Calculated properties

Compound, Space group, Case, Theory, Remark, Result
alpha-Al₂O₃, R3̄c, "C-Ge pair (CO–GeAl), charge 0, spin 1/2, about C1 symmetry, nucleus: Al with 5 O at 1.86 to 2.05 Å and 1 C at 2.03 Å, 2.03 Å from the atom with the most spin", DD-PBE0 on HSE06 geometries, -, quadrupole coupling eQVzz/h of ²⁷Al -6.53 MHz; net spin on the atom (in its Voronoi cell) 0.041 electrons
Zn atom inserted into amorphous GeO₂, -, mean of per-cell minimum-energy sites, PBEsol on r²SCAN geometries, not checked against measurements; a learned potential made the glass, transition level above valence band (+2/0) 1.87 eV
O interstitial near SiO₂ on both polar faces of GaN, -, "3.0 Å into the GaN from interface 1, the Ga face, (0001), of GaN against SiO2, bonded to 4 Ga at charge +2, bonded to 3 Ga + 1 N at charge 0, Fermi level at the VBM of GaN, against O2 molecules", DFT (r2SCAN), one site in one model; includes a wider rearrangement of the stack; the defect moves or rebonds away from this site; not checked against measurements, formation energy (charge +2) -1.29 eV; formation energy (charge +1) -0.43 eV
amorphous Si3N4 with 4.3 NH2 and 4.3 NH per nm², -, "etch step (*N)SiF3 + HF(g) → *NH + SiF4(g) (HF breaking the last Si-N back bond; once the site has reacted with 2 HF), at the Si that starts bonded to F at 1.58, F at 1.58, F at 1.58 and N at 1.67 Å, whose 1.67 Å bond breaks, 1.16 nm² cell", HSE06-D3(BJ)//r²SCAN+rVV10, "not checked against measurements; its edge-sharing tetrahedra may be unusually reactive; one patch of a glass that a learned potential made; one site of one small amorphous model; the surface is metastable, as it has a lower form", "reaction energy (from the separated reactants to the separated products) 0.03 eV; reaction energy (from the separated reactants to the adsorbed products, before desorption) -0.34 eV; desorption energy of the gaseous product 0.38 eV"
reaction Ru(MeCp)2* → Ru(MeCp)* + (MeCp)* on Ru(0001) precovered with 10.1 H per nm², -, in-plane cell area 1.59 nm², RPBE//rev-vdW-DF2, the search may have missed a lower arrangement of the layer; the clean surface was searched harder than the layer; DFT didn't follow the whole path; the clean surface's value is doubtful, "energy of the transition state less that on the clean surface, both relative to the gas 0.57 eV"
baddeleyite (ZrO₂), -, "Nb-Y pair (NbZr–YZr), ground-state structure at each charge state q", DD-r²SCAN, the supercell may bias an open shell's anisotropy; not checked against measurements, "slope of the formation energy with tensile biaxial strain in the (001) plane (charge +1, Fermi level at the valence band top) -36 meV/%; slope of the formation energy with tensile strain under uniaxial stress along [100] (charge +1, Fermi level at the valence band top) 4 meV/%"
amorphous ternary oxide containing gallium and zinc in a mole ratio of 1 to 5, -, "Ga atom (bonded to 4 O at 1.81 to 1.87 Å) (the 2nd highest in coupling of 3 such), quenched, defect-free, sample ID 6", HSE06 on r²SCAN geometries, such values missed their lab check; a learned potential made the glass, quadrupole coupling C_Q of ⁷¹Ga 13.4 MHz
"α-quartz SiO2(0001) with 9.7 geminal silanols per nm², after adding 2.8 HF per nm²", -, "one impact of a neutral 50 eV Ar atom, incident along the normal, on a line that passes 1.49 Å from H 2.4 Å above the top and 1.65 Å from O 1.6 Å above the top, slab at 0 K, depths below the host's highest atom, negative above it", r²SCAN molecular dynamics, "the total energy wasn't well conserved; one trajectory, not a mean", kinetic energy of the slab (at 27.6 fs) 8.73 eV; kinetic energy of the slab (at 29.6 fs) 13.75 eV; kinetic energy of the slab (at 47.8 fs) 29.09 eV; kinetic energy of the slab (at 94.3 fs) 18.03 eV; kinetic energy of the slab (at 175 fs) 17.56 eV; kinetic energy of the slab (at 252.1 fs) 15.33 eV
wurtzite GaN, P6₃mc, "Si-vacancy pair (SiGa–VGa), μ_tot(q = +1) = 1 μB, μ_tot(q = 0) = 2 μB", hybrid DFT (HSE06), the spin is unsure; may be a broken-symmetry spin state, transition level above valence band (+1/0) 0.95 eV; transition level below conduction band (+1/0) 2.26 eV
a parallel bilayer of H-WTe2 sliding from AbA BcB to AbA CaC stacking, -, "sites lettered from the bottom, anions in capitals", DFT (LDA), not checked against measurements; the LDA lacks long-range dispersion, interlayer binding energy 13.40 meV/Å²
vapor-phase protolysis CrO₂Cl₂ + (CH₃)₂NNH₂ -> CrO₂(CH₃N(CH₃)NH)Cl + HCl, -, -, ωB97M-V//ωB97X-D3(BJ), "this method missed its lab check on activation energies; part of the path wasn't followed, so the barrier may be higher", "activation enthalpy at 298 K (from separated reactants, singlet path) 22.6 kJ/mol"
"CH₂NC on η2-CuAl(001), Al/Cu termination, axes chosen so that b < c < a", -, -, optB88-vdW//rev-vdW-DF2, the same calculation in rev-vdW-DF2 missed its lab check, "formation energy (against CH4(g), NH3(g) and H2(g)) 3.00 eV"
bare (110)-oriented tantalum surface, -, "surface Ta atom (bonded to 10 Ta, and to C of the adsorbate; level with the adsorbate-free surface's top heavy atom) beside the adsorbed product of the step GaMe3 → GaMe2* + Me*, surface concentration Γ = 0.81 nm⁻²", r²SCAN on r²SCAN+rVV10 geometries, the product may have lower forms, "Bader charge of Ta (ground state) 0.13 e; Bader charge of Ta (with the core hole, counting its charge) -0.56 e"
elementary step CCHCHCC* + * → CHCC* + CHC* on Cu(111), -, -, harmonic transition-state theory on r²SCAN+rVV10//rev-vdW-DF2, the same calculation in rev-vdW-DF2 missed its lab check on barriers, "log10 of the forward rate constant in s⁻¹ (200 °C) -5.7; log10 of the forward rate constant in s⁻¹ (300 °C) -2.3; log10 of the forward rate constant in s⁻¹ (400 °C) 0.0; log10 of the backward rate constant in s⁻¹ (300 °C, per site at unit coverages) 6.4"
"the aqueous conversion of [Hf(C4H2O4)(OH)2(H2O)5] (dodecahedral, singlet, ligand bound by 1 carboxyl O) to [Hf(C4H3O4)(OH)3(H2O)2] (octahedral, singlet, ligand bound by 1 carboxyl O, protonated at carboxyl O)", -, "balanced by liquid water; ligand, in any protonation state: maleate", PBE0-D3(BJ)/SMD//B3LYP-D4 with no outer waters, not checked against measurements, standard Gibbs energy change at 25 °C -25.3 kJ/mol
Au substituted at the W position in non-crystalline WSi₂, -, averaged over sites, DFT (r2SCAN), a learned potential made the glass, Bader charge of Au -0.97 e; Bader volume of Au 19.9 Å³; magnetic moment of Au 0 μB; distance from Au to its nearest atom 2.48 Å